Calculated properties

formula; space group; theory; result
Mn5Ta4Sc; P4/mmm, No. 123; r²SCAN; "electrons per atom (filled shells, Sc 3d) 2.0; band centre from the Fermi level (filled shells, Sc 3d) -1.31 eV; electrons per atom (filled shells, Ta 5d) 4.0; band centre from the Fermi level (filled shells, Ta 5d) -2.85 eV; electrons per atom (filled shells, Mn 3d) 5.8; band centre from the Fermi level (filled shells, Mn 3d) -2.27 eV"
Na4Fe2(PO4)3; R-3c; r2SCAN+U; "electrons per atom (filled shells, Fe 3d) 5.9; band centre from the valence band top (filled shells, Fe 3d) -5.73 eV; electrons per atom (filled shells, P 3p) 1.1; band centre from the valence band top (filled shells, P 3p) -6.92 eV; electrons per atom (filled shells, O 2p) 5.1; band centre from the valence band top (filled shells, O 2p) -4.67 eV"
SrCaGeS4; P21/m; r²SCAN; "nearest neighbours (Ge–S) 2.18 Å; nearest neighbours (Ca–S) 2.85 Å; nearest neighbours (Sr–S) 2.97 Å"
Sn2TlNaF6; R3, No. 146; r2SCAN+rVV10; "electron density of states mass 3.7 m_e; effective density of conduction states at 300 K 1.8e+20 per cm³; distance to the next conduction band 0.50 eV; hole mass 2.3 m_e; hole density of states mass 2.3 m_e; effective density of valence states at 300 K 8.8e+19 per cm³"